Simulation summary

| Crystal | System | Method | Remark | Bader charge on Hf [e] | Total Bader charge of the ligands [e] | Outward atomic displacement of Hf [Å] | d_min(Hf–surface) [Å] | Nb(Hf–surface), remaining |
|---|---|---|---|---|---|---|---|---|
| chlorinated monoclinic HfO2(-111), with 9.2 Cl per nm² | top Hf atom (originally bonded to 4 O and 3 Cl) carrying 3 hfac (the surface has 3 Cl fewer), 1.31 nm² cell | r²SCAN+rVV10 | a state may be metastable; crowded by its periodic images; includes the strain of a crowded layer | 2.75 | -2.11 | 4.34 | 2.44 | 1 |